First-principles data

| Compound | Space group | Case | Method | Remark | Result | experimental value |
|---|---|---|---|---|---|---|
| BaSiZn | P6<sub>3</sub>/mmc | - | DFT-HSE06 | - | mean density of states in a window of roughly ±0.2 eV centred on E<sub>F</sub> 0.132 states/eV per atom | - |
| monoclinic Ga<sub>2</sub>O<sub>3</sub> | - | -1% biaxial strain in the (001) plane | DFT-PBEsol | - | low-frequency dielectric constant 11.8 | unstrained Ga2O3 (C2/m): static permittivity 10 (approximate) |
| Ge<sub>2</sub>TiW | P-6m2 | - | r2SCAN+SOC | - | formation enthalpy -0.08 eV atom⁻¹ | - |
| NbPd<sub>4</sub>Ti | Pmmm | - | DFT-r2SCAN | - | electron-phonon resistivity at 300 K 22.1 μΩ cm | - |
| Ag<sub>2</sub>In<sub>2</sub>Se<sub>5</sub>TeZn<sub>2</sub> | P1 | - | HISS | - | computed bandgap 1.39 eV | - |
| Cs<sub>2</sub>PtSTe | Imm2 | - | GW (G0W0 from r2SCAN) | - | computed bandgap 2.31 eV | - |
| CSc<sub>6</sub>Y<sub>2</sub> | Fm-3m | on the lattice of Y2Sc6O | HLE17 | - | computed bandgap 0.00 eV | - |
| CGeV<sub>2</sub> | R-3m | - | DFT (LDA) | - | formation enthalpy -0.48 eV atom⁻¹ | - |
| Al<sub>2</sub>Bi<sub>3</sub>In | Imm2 | - | AM05 | doubtful: it includes the strain energy of another functional's geometry | formation enthalpy 0.10 eV atom⁻¹ | - |
| O<sub>3</sub>PdSr | P6<sub>3</sub>22 | - | DFT-PBEsol | - | mean clamped-ion dielectric constant 5.146; direction-averaged n(0) 2.269 | - |
| tetragonal YInOSe2 | P4/nmm | - | DFT-r2SCAN | - | minimum optical phonon frequency ω<sub>min</sub> at the Γ point (imaginary modes negative) 26.34 1/cm | - |
| Mg<sub>2</sub>PtSr | R3m | - | DFT-PBEsol | - | mean density of states in a window of roughly ±0.2 eV centred on E<sub>F</sub> 0.551 states/eV per atom; mean Fermi speed 5.825 10⁵ m/s; G<sub>H</sub> 16.05 GPa; Young's modulus (Voigt–Reuss–Hill average) 42.62 GPa; second-order elastic constant C<sub>11</sub> 79.49 GPa; second-order elastic constant C<sub>12</sub> 47.22 GPa | - |
| Cl<sub>4</sub>FrK<sub>3</sub> | Cmmm | - | DFT-PBEsol | - | cell volume per atom 33.9 Å³ per atom | - |
| LaNiSi<sub>2</sub> | R3m | on the lattice of SrNiSi2 | PBEsol+DMFT | - | largest screened d-shell local moment in the paramagnetic phase 0.029 Bohr magnetons; max. d-shell μ<sub>inst</sub> 0.969 Bohr magnetons; quasiparticle mass enhancement 1.032 | - |
| Fe<sub>3</sub>GaSi<sub>2</sub> | P6/mmm | +1.6% biaxial strain in the (0001) plane | PBEsol+DMFT | - | largest screened d-shell local moment in the paramagnetic phase 1.084 Bohr magnetons; max. d-shell μ<sub>inst</sub> 1.941 Bohr magnetons; quasiparticle mass enhancement 2.774 | - |
| GeSi7C2 | R3m | -2% biaxial strain in the (0001) plane | DFT-HSE06 | - | mean density of states in a window of roughly ±0.2 eV centred on E<sub>F</sub> 0.071 states/eV per atom; E<sub>strain</sub> 9.723 meV/atom; average in-plane stress (tensile positive) -4.879 GPa | - |
| AuGeSrZn<sub>2</sub> | I4mm | - | WC | - | computed bandgap 0.00 eV | - |
| AuPbZr | P-6m2 | - | rev-vdW-DF2 | - | cell volume per atom 21.8 Å³ per atom | - |
| La3YO | Pm-3m | - | SevenNet-l3i5 (machine-learned potential) | - | polycrystalline longitudinal sound velocity 3.475 km s⁻¹; speed of sound (shear waves, polycrystal) 1.583 km s⁻¹; θ<sub>D</sub> from the mean sound velocity 174.6 K | - |
| GeInSbTe<sub>4</sub> | R3m | -2% biaxial strain in the (0001) plane | SCAN | doubtful: the gap is so narrow that the bands may be crossed or inverted | computed E<sub>g</sub>^dir 0.761 eV | - |
| AlBiF<sub>6</sub> | R-3 | - | DFT-r2SCAN | without LO-TO splitting | highest phonon wavenumber at q = 0 (without LO–TO splitting) 595 1/cm | - |
| Se<sub>2</sub>Sn | R-3m | at 4.5 GPa | r2SCAN+rVV10 | - | minimum optical phonon frequency ω<sub>min</sub> at the Γ point (imaginary modes negative) 114.5 1/cm | - |
| AlGaInP<sub>3</sub> | C222<sub>1</sub> | - | PET-OMAD-S+D3(BJ) (machine-learned potential) | - | minimum optical phonon frequency ω<sub>min</sub> at the Γ point (imaginary modes negative) 63.09 1/cm; mean phonon thermal conductivity κ<sub>ph</sub> at a temperature of 300 K 23.19 W/m-K; mean κ<sub>lat</sub> of the monoisotopic crystal at room temperature 23.36 W/m-K | - |
| KN<sub>9</sub>Na<sub>2</sub> | C2/m | - | DFT-PBEsol | - | mean clamped-ion dielectric constant 2.331; direction-averaged n(0) 1.527 | - |
| Br<sub>6</sub>NbV | I4/mmm | - | DFT-PBEsol | - | density ρ 3.950 g cm⁻³; mean distance to the closest neighbouring atom 2.535 Å; lattice parameter a 7.187 Å; lattice parameter c 10.15 Å; average nearest-neighbor distance at the 2-coordinate Br site 2.539 Å | - |
| Ca2Rh3Li | R-3m | - | rVV10 | - | formation enthalpy -0.41 eV atom⁻¹ | - |
| HfTe4 | P4/mcc | - | DFT-HSE06 | - | computed bandgap 0.00 eV | - |
| GeSe<sub>6</sub>SiZn<sub>2</sub> | R3 | +1.5% uniaxial strain along [0001] | DFT (LDA) | - | cell volume per atom 21.4 Å³ per atom | - |
| RuTeZr | F-43m | +1.6% uniaxial strain along [111] | revTPSS | - | E<sub>strain</sub> 2.632 meV/atom; uniaxial normal stress (compression negative) 2.590 GPa | - |
| VSiGe | P3212 | - | AM05 | - | cell volume per atom 13.3 Å³ per atom | - |
| LaMgNi<sub>2</sub>Si<sub>2</sub> | P-3m1 | - | PET-OMat-S (machine-learned potential) | without LO-TO splitting | highest phonon wavenumber at q = 0 (without LO–TO splitting) 347 1/cm | - |
| CuSnY | P6<sub>3</sub>mc | - | SCAN+rVV10 | - | computed bandgap 0.00 eV | - |